Simulation summary

Crystal  Space group  System  Method  Remark  Result
amorphous HfO2 with 6.7 OH per nm²  -  reaction O-H* + Hf(MeCp)2Me2 → O-Hf(MeCp)Me2* + MeCpH (Hf(MeCp)2Me2 = dimethylbis(methylcyclopentadienyl)hafnium) at a full inhibitor layer of aniline (bound by aniline + OH* → C6H6N* + H2O; 4.2 per nm²), less one molecule per cell,, 1.19 nm² cell, gas at 10 Pa  transition-state theory on rev-vdW-DF2//r²SCAN+rVV10  not checked against measurements; a surface atom is drawn up, over an unknown barrier; an unconfirmed saddle; one patch of a glass that a learned potential made; with estimated vibrations  log10 of the net rate per site in s⁻¹ at 150 °C, for this reaction in the absence of competing ones -29.4; log10 of the net rate per site in s⁻¹ at 250 °C, for this reaction in the absence of competing ones -24.3; log10 of the net rate per site in s⁻¹ at 350 °C, for this reaction in the absence of competing ones -20.8
copper  Fm-3m  sodium diffusing by the vacancy mechanism, occupying the Cu lattice site, associated with a missing Cu atom  r2SCAN  -  Bader charge on Na at the saddle point 0.75 e; Na magnetic moment at the saddle point 0.0 μB; relaxation volume at the saddle point 5.6 Å3; minimum Na-Cu distance at the transition state 2.54 angstrom
wurtzite AlN with B on 25% of the cation sites, with the dopants filling whole columns along c  -  stress-free, Al36B12N48 cell, uniform polarization reversal through the layered hexagonal structure  r2SCAN  -  P_s = ΔP/2 along the c axis 145.3 μC/cm2
polar o-phase (Pca21) ZrO2 (001) film with 6 layers of metal ions and vacuum on both sides  -  biaxially strained by +1.5%, positive and negative faces capped with OH⁻ and H⁺ respectively, 1 of each per 27 Å² cell, polar axis [001]  r²SCAN+rVV10  not checked against measurements; rough, as the bare film leaves this phase  reaction energy relative to the bare film per pair of charges added to the surfaces, with uptake of H2O (negative if favorable) -1.337 eV
dmbd adsorbed on Ru(10-15)  -  dmbd: 2,3-dimethylbutadiene  optB88-vdW//rev-vdW-DF2  the same calculation in rev-vdW-DF2 missed its lab check on binding energies  ΔG of adsorption at 200 °C and a pressure of 10 Pa, harmonic adsorbate model -1.76 eV; ΔG of adsorption at 300 °C and a pressure of 10 Pa, harmonic adsorbate model -1.48 eV; ΔG of adsorption at 400 °C and a pressure of 10 Pa, harmonic adsorbate model -1.20 eV
4H-silicon carbide  -  missing silicon atom, 4H polytype, charge -1, spin 3/2, on the hexagonal site of Si, about C3v symmetry, nucleus: Si with 4 C at 1.89 Å, 4.66 Å from the atom with the most spin, mean of 3 alike  PBEsol on HSE06 geometries  the isotropic part lacks core polarization  Si-29 contact hyperfine constant -1.43 MHz; anisotropic ²⁹Si hyperfine constant b (A∥ = a + 2b) -0.30 MHz
clean amorphous InGaZnO4  -  In atom (bonded to 3 Cl, and to 2 O of the surface) of intact adsorbed InCl3, adsorption density 0.86 nm⁻²  r²SCAN+rVV10  one small patch, and a learned potential made the glass  minimum bond distance r_min(In–Cl) 2.34 angstrom; d_max(In–Cl) 2.56 angstrom; shortest adsorbate–surface In–O distance 2.11 angstrom; longest In–O(surf) bond length 2.21 angstrom; perpendicular height above the outermost heavy atom of the adsorbate-free substrate 0.3 angstrom
hydrogenated amorphous silicon nitride (SiN:H) with 20% H (modelled as Si44N62H26)  -  reaction Si-H + HF → Si-F + H2 of one molecule with one Si-H bond, at one 1.47 Å bond picked as typical, with the attacked Si bonded to H at 1.47, N at 1.72, N at 1.75 and N at 1.85 Å, and the leaving H to 1 Si  PBE0-D3(BJ) on r²SCAN+rVV10 geometries  barely checked against measurements; the glass is a bond-switching model; other bonds change too; probably about 0.2 eV too low, to judge by coupled cluster on molecules  energy barrier relative to the most stable pre-reaction complex at the bond 1.52 eV
amorphous In2O3  -  O atom (bonded to 4 In; 3.00 Å from the defect) at interstitial H (charge -1; as a hydroxyl; nearest metals In at 2.6 Å, In at 2.7 Å, In at 3.0 Å, In at 3.2 Å and In at 3.2 Å)  r2SCAN  not checked against measurements; a learned potential made the glass; it may ionize in a larger cell; metals trap two of the electrons, and in HSE06 such forms are almost never as stable as charge +1; includes a lasting rearrangement of the glass; without the cell's charged background, about 0.2 eV higher per unit of positive charge; with the core hole its sign may differ  initial-state contribution to the O 1s binding energy shift from the average over O atoms in the defect-free film 0.12 eV; initial-state chemical shift of the O 1s XPS binding energy from the same atom's defect-free value 0.09 eV
cubic yttrium oxide  Ia-3  complex of a substitutional aluminum impurity at the yttrium site and hydrogen at an interstitial site, charge +1, C1 symmetry, local vibrational mode: the 2nd highest of 6, a bend or wag of H across its bond to O  HSE06 at r²SCAN's lattice  the structure may be metastable in r2SCAN  harmonic wavenumber 1029 cm^-1
amorphous Al2O3 with 7.2 OH per nm²  -  reacted ZnEt2 (split into C2H5Zn (on O) and C2H5 (on Al)), coverage 0.45 per nm²  r²SCAN on r²SCAN+rVV10 geometries  one small patch, and a learned potential made the glass; the surface is metastable, as it has a lower form; other products may be lower  adsorbate-induced vacuum level shift relative to the adsorbate-free surface 0.05 eV
β-Si3N4(0001) with 6.0 OH and 6.0 NH per nm²  -  reaction O-H* + HfI4 → O-HfI3* + HI, 1.50 nm² cell  optB88-vdW//r²SCAN+rVV10  not checked against measurements; the slab has a lower form  reaction energy from the separated reactants to the adsorbed products -0.95 eV; overall reaction energy, separated reactants to separated products -0.48 eV; energy required to desorb the gaseous product 0.47 eV
CH2C* → CH2* + C* on Pt(111)  -  -  optB88-vdW//rev-vdW-DF2  not checked against measurements  ΔE_rxn (species adsorbed separately) 0.67 eV
2,2,6,6-tetramethyl-3,5-heptanedione (enol) adsorbed on dried amorphous SiO2, with strained, exposed Si and 1.4 free OH per nm²  -  coverage 0.34 per nm², intact  r²SCAN+rVV10  one small patch, and a learned potential made the glass; the surface is metastable, as it has a lower form  E_def(surface) 1.45 eV; E_def(adsorbate) 0.96 eV; adsorbate-surface interaction energy E_int at the adsorbed geometry -4.35 eV; adsorption energy contribution from nonlocal vdW correlation -0.71 eV
In2O3 (Ia-3) with Nb on 3.12% of the In sites (9.5×10²⁰ cm⁻³)  -  periodic array of neutral dopants, site beside 6 O, at the undoped r2SCAN lattice, site symmetry 2, no spin-orbit coupling  r2SCAN  not checked against measurements; another form is close in energy, and other methods may prefer it  rigid-band Fermi level above the CBM of the pristine host at the same electron density 1.691 eV; DOS at the Fermi level in the rigid-band approximation (undoped host, same electron density) 2.4e+21 per eV per cm³
bare TiN (100) substrate  -  surface Ti atom (bonded to 5 N, and to O of the adsorbate; 0.1 Å below the adsorbate-free surface's top heavy atom; one of 3 alike) beside intact adsorbed tricarbonyl(1,3-cyclohexadiene)ruthenium, adsorption density 0.86 nm⁻²  r²SCAN on r²SCAN+rVV10 geometries  -  ground-state partial charge on Ti from Bader analysis 1.87 e; Bader atomic charge q(Ti) in the core-hole final state, hole charge counted 1.49 e; range of initial-state Ti 2p3/2 core-level shifts among like atoms (max − min) 0.12 eV
formation of Rh(PF3)2* and SiCl4* from RhCl(PF3)2* and SiCl3* on the Si-terminated (011) facet of MnP-type RhSi (b < a < c setting)  -  -  optB88-vdW//rev-vdW-DF2  the same calculation in rev-vdW-DF2 missed its lab check; further bonds break past the saddle  E_a relative to separately adsorbed reactants 1.12 eV
silicon  -  complex of a substitutional tin dopant and nitrogen at an interstitial site, charge 0, spin 1/2, about Cs symmetry, nucleus: Si with 3 Si at 2.34 to 2.37 Å and 1 Sn at 2.64 Å, 5.77 Å from the atom with the most spin  DD-PBE0 on HSE06 geometries  sensitive to the k-mesh  net spin within the atom's Voronoi cell 0.075 electrons
an isolated pair of neutral P and Cl atoms  -  lowest electronic state found, relative to the separate atoms  scalar-relativistic CCSD(T)  not checked against measurements  interaction energy ΔE_int at 1 Å 73.07 eV; interaction energy ΔE_int at 1.1 Å 45.96 eV; interaction energy ΔE_int at 1.2 Å 27.60 eV; interaction energy ΔE_int at 1.3 Å 15.61 eV; interaction energy ΔE_int at 1.4 Å 7.962 eV; interaction energy ΔE_int at 1.5 Å 3.162 eV
otherwise hydrogen-covered germanium (001)-(2×1) surface  -  reaction SiCl4(g) → SiCl3* + Cl* (dissociative adsorption) at the two atoms of one dimer (bare Ge and bare Ge), 2.56 nm² supercell  r²SCAN+rVV10  this method missed its lab check on barriers  activation barrier from the adsorbed state 0.50 eV; E_TS relative to separated reactants 0.07 eV; ΔE‡_rev 1.86 eV; overall barrier height, largest energy difference between any state and a later, higher one 0.50 eV
LiF(100) slab  -  reaction Li* + F* + Si(CH3)3(OCH3)(g) → Li vacancy + Li(OCH3)(g) + SiF(CH3)3(g) at a top Li atom (originally bonded to 5 F), 1.18 nm² supercell  ωB97M-V//r²SCAN+rVV10  r2SCAN+rVV10 missed its lab check on which materials etch  ΔE_overall per atom removed 4.29 eV
amorphous gallium zinc oxide with an atomic Ga:Zn ratio of 5:1  -  Ga atom (neighbours O at 1.82, 1.82, 1.86 and 1.93 Å; nearest metal Ga at 2.82 Å; 3.41 Å from the defect) at an O vacancy (charge +1; the missing O was bonded to 2 Ga and 2 Zn; nearest metals Ga at 2.0 Å, Ga at 2.1 Å, Zn at 2.5 Å, Zn at 2.7 Å and Ga at 3.1 Å)  r2SCAN  a learned potential made the glass; this form is never the stable one in HSE06  integrated s spin density within the atom's PAW sphere 0.005 electrons; α minus β p-electron population in the atom's PAW sphere 0.003 electrons; on-site d spin population (PAW sphere) 0.000 electrons
reaction CH3* → CH2* + H* on Al/Ni-terminated NiAl(110) precovered with 5.3 CH3 per nm²  -  supercell area of 0.94 nm²  harmonic transition-state theory on RPBE//rev-vdW-DF2  -  log10 k_f(200 °C) in s⁻¹ 3.1; log10 k_f(300 °C) in s⁻¹ 4.9; log10 k_f(400 °C) in s⁻¹ 6.1; base-10 logarithm of the per-site reverse rate constant in s⁻¹ at 300 °C and unit coverages 7.1
silicon dangling bond (three carbon neighbors) with added fluorine near the interface between Al2O3 and the (0001) face of 4H-SiC  -  Si-face (0001) 4H-SiC under study at interface 1 with Al2O3, defect depth 0.9 Å in the 4H-SiC  HSE06  one site in one model; the site was built around H, so may be tight; a lower structure may be missing; not checked against measurements  passivation reaction energy E_r w.r.t. F2 molecules, with the Fermi energy at the centre of the 4H-SiC band gap (negative values exothermic) -5.68 eV; passivation reaction energy (negative if exothermic) from HF, releasing 1/2 H2 (Fermi level at mid-gap of 4H-SiC) -2.77 eV